Computed values

With r²SCAN, we obtain for ZrCoSi (Pnma) a density of 6.68 g/cm³, an energy above competing phases of -37 meV/atom, a cohesive energy of 5.84 eV/atom and a states at Fermi level of 0.45 per eV per atom. With r²SCAN, we obtain for Sn2 Te5 (C2/m) a formation energy of -0.12 eV/atom. Calculations on ilmenite-type LiNbO3 with a model fitted to full electron-phonon transport (PBEsol, on bands fitted to HSE06's) yield a best power factor with holes, as a mean over directions, by a model fitted to full matrix elements of 16 μW/(cm K²). Calculations on Ag1 Pd4 Pr1 (F-43m) with r²SCAN yield a formation energy of -0.55 eV/atom. Calculations on B2 W0.5Mo0.5 (Pm-3m) with r²SCAN yield a formation energy of -0.01 eV/atom. Calculations on RuO2 (P42/mnm) with r²SCAN yield a depth of absorption at 30.4 nm by TDDFT of 12.7 nm, a depth of absorption at 58.4 nm by TDDFT of 6.4 nm, a reflectance at 30.4 nm by TDDFT of 1.63 % and a reflectance at 58.4 nm by TDDFT of 11.7 %. Calculations on Ni3 Pd7 (C2/m) with r²SCAN yield a density of 11.00 g/cm³ and a cohesive energy of 4.25 eV/atom. With r²SCAN+rVV10, we obtain for ordered AlSb0.5As0.5 (I-42d) a shear modulus of 38 GPa and a Young's modulus of 95 GPa.